Simulation summary

crystal, system, method, remark, result
gaseous MoO(acac)2, name: bis(acetylacetonato)oxomolybdenum, G0W0@ωB97X-D3(BJ)//ωB97X-D3(BJ), not checked against measurements, "binding energy of occupied level 19 (counted from the highest, with levels of like energy grouped) 14.4 eV; binding energy of occupied level 20 (counted from the highest, with levels of like energy grouped) 14.8 eV; binding energy of occupied level 21 (counted from the highest, with levels of like energy grouped) 15.1 eV; binding energy of occupied level 22 (counted from the highest, with levels of like energy grouped) 15.4 eV; binding energy of occupied level 23 (counted from the highest, with levels of like energy grouped) 16.3 eV; binding energy of occupied level 24 (counted from the highest, with levels of like energy grouped) 16.6 eV"
gaseous Ru(MeCp)2, name: bis(methylcyclopentadienyl)ruthenium, G0W0@ωB97X-D3(BJ)//ωB97X-D3(BJ), not checked against measurements, "binding energy of occupied level 19 (counted from the highest, with levels of like energy grouped) 22.3 eV; binding energy of occupied level 20 (counted from the highest, with levels of like energy grouped) 23.7 eV; binding energy of occupied level 21 (counted from the highest, with levels of like energy grouped) 26.7 eV"